{"compound": "BaSi2", "space_group": "P63/mmc", "method": "DFT (PBEsol)", "room-temperature resistivity [μΩ-cm]": 28.3}
{"compound": "ordered Mg₀.₅Zn₀.₅Au", "space_group": "P4/mmm", "method": "DFT (PBEsol)", "room-temperature resistivity [μΩ-cm]": 7.3}
{"compound": "YLa₃O", "space_group": "Pm3̄m", "system": "lattice fixed to that of La₃InO", "method": "DFT (PBEsol)", "room-temperature resistivity [μΩ-cm]": 29.2}
{"compound": "VW3", "space_group": "Immm", "method": "DFT (r2SCAN)", "room-temperature resistivity [μΩ-cm]": 4.4}
{"compound": "WRh2Cu", "space_group": "Pmmm", "method": "DFT (PBEsol)", "room-temperature resistivity [μΩ-cm]": 10.8}
{"compound": "AlHfSr₂O₆", "space_group": "Fm3̄m", "method": "DFT (PBEsol)", "room-temperature resistivity [μΩ-cm]": 33.8}
{"compound": "ordered Ti₀.₂₅Zr₀.₇₅N", "space_group": "Pmmm", "method": "DFT (PBEsol)", "room-temperature resistivity [μΩ-cm]": 17.0}
{"compound": "AuZn", "space_group": "R3̄m", "system": "2/2 superlattice", "method": "DFT (r2SCAN)", "room-temperature resistivity [μΩ-cm]": 9.3, "measured": "AuZn (Pm-3m): resistivity = 7.9 μΩ cm (298 K)"}
{"compound": "ZnCa₂Si", "space_group": "Amm2", "method": "DFT (r2SCAN)", "room-temperature resistivity [μΩ-cm]": 34.4}
{"compound": "Al₄CuPtTi₂", "space_group": "Amm2", "method": "DFT (r2SCAN)", "room-temperature resistivity [μΩ-cm]": 72.9}
{"compound": "Cu₂MgSr", "space_group": "R3m", "system": "lattice fixed to that of SrMgZn₂", "method": "DFT (PBEsol)", "room-temperature resistivity [μΩ-cm]": 12.4}
{"compound": "ZnNiY₂C", "space_group": "P4/mmm", "method": "DFT (PBEsol)", "room-temperature resistivity [μΩ-cm]": 35.5}
{"compound": "SrAg5Cd", "space_group": "I-4m2", "system": "on the lattice of SrAg5In", "method": "DFT (PBEsol)", "room-temperature resistivity [μΩ-cm]": 10.8}
{"compound": "W₅Ta₃", "space_group": "P4/mmm", "method": "DFT (PBEsol)", "room-temperature resistivity [μΩ-cm]": 4.8}
{"compound": "Ti₂Hf", "space_group": "P6/mmm", "method": "DFT (PBEsol)", "room-temperature resistivity [μΩ-cm]": 45.0}
{"compound": "Zr₂HfO", "space_group": "Cmmm", "method": "DFT (r2SCAN)", "room-temperature resistivity [μΩ-cm]": 24.0}
{"compound": "NiCuCa₂Ge₂", "space_group": "P4̄m2", "method": "DFT (PBEsol)", "room-temperature resistivity [μΩ-cm]": 27.6}
{"compound": "Zr4Mo", "space_group": "I4/m", "system": "on the lattice of Ti4Mo", "method": "DFT (r2SCAN)", "room-temperature resistivity [μΩ-cm]": 35.3}
{"compound": "Zn₂Au₂Sr", "space_group": "I4/mmm", "method": "DFT (r2SCAN)", "room-temperature resistivity [μΩ-cm]": 14.5}
{"compound": "CuRuCaSi₂", "space_group": "I4̄m2", "method": "DFT (PBEsol)", "room-temperature resistivity [μΩ-cm]": 22.5}
{"compound": "W₂N", "space_group": "Pnnm", "system": "lattice fixed to that of Nb₂N", "method": "DFT (r2SCAN)", "room-temperature resistivity [μΩ-cm]": 67.0, "measured": "unstrained W2N (β, Fm-3m): resistivity = 71 μΩ cm (298 K)"}
{"compound": "Sr4SnP", "space_group": "P4/mmm", "method": "DFT (PBEsol)", "room-temperature resistivity [μΩ-cm]": 37.8}
{"compound": "Mo₅Y", "space_group": "P4/mmm", "method": "DFT (r2SCAN)", "room-temperature resistivity [μΩ-cm]": 16.0}
{"compound": "Mg₂Pd₂Sc", "space_group": "P3̄m1", "system": "lattice fixed to that of ScPd₂In₂", "method": "DFT (r2SCAN)", "room-temperature resistivity [μΩ-cm]": 15.3}